(22-45) twin boundary in WC-type TaN by DFT-PBEsol (remark: not checked against measurements; a lower structure may exist; the cut leaves faces that lie above the crystal's plain ones) => work of separation (W_sep) 3.84 J m-2